CsPH [P1, triclinic]; r2SCAN+rVV10; hole mass m_h at 17° off the b-axis 1.7 m_0; effective mass of holes in a direction inclined at 14° to [1−11] 4.9 m_0; effective mass of holes in a direction inclined at 20° to [10−1] 16 m_0
Mg4Cu3 [P6/mmm, hexagonal]; r2SCAN; free-carrier plasma frequency 6.32 eV; root-mean-square Fermi velocity 8.97 ×10⁵ m/s; product of resistivity and mean free path 11.6 ×10⁻¹⁶ Ω m²; plasma frequency along the direction where it is lowest 5.79 eV; largest principal value of ω_p 6.57 eV; ρλ along the most favorable axis 10.8 ×10⁻¹⁶ Ω m²
Ni2PdCu [P4/mmm]; r2SCAN; ε_2^inter(3 eV) 11; ε_2^inter(5 eV) 5.1
Hf3Rh2Si3 [Cmcm]; r2SCAN; 5d orbital population per Hf atom (occupied states) 3.1; hafnium 5d band centre (filled states only, Fermi level at zero) -2.47 eV; 4d orbital population per Rh atom (occupied states) 8.3; rhodium 4d band centre (filled states only, Fermi level at zero) -3.37 eV; 3p orbital population per Si atom (occupied states) 2.9; silicon 3p band centre (filled states only, Fermi level at zero) -3.81 eV
SrCaCd2Pb2 [P3m1, trigonal]; r2SCAN; free-carrier plasma frequency 1.19 eV; root-mean-square Fermi velocity 4.09 ×10⁵ m/s; product of resistivity and mean free path 153 ×10⁻¹⁶ Ω m²; plasma frequency along the direction where it is lowest 0.87 eV; largest principal value of ω_p 1.32 eV; ρλ along the most favorable axis 128 ×10⁻¹⁶ Ω m²
MnSiS4 [C2/m, monoclinic]; r2SCAN+rVV10; T_CW 26 K
Cs2Ag2UTe4 [C2/m, monoclinic]; r2SCAN+rVV10; opposite-spin valence band edge below the VBM 0.17 eV; spin splitting between the conduction band edges 1.05 eV
HgCd3Te4 [P-4m2]; r2SCAN+rVV10 shifted to the HSE06 gap; computed onset–gap separation (E_onset − E_gap) 0.03 eV; direct absorption onset at α = 10 μm⁻¹ 2.29 eV; direct absorption coefficient at 589 nm 7.7 per μm; theoretical maximum power conversion efficiency of a 0.5 μm thick solar cell from direct absorption 31.5 %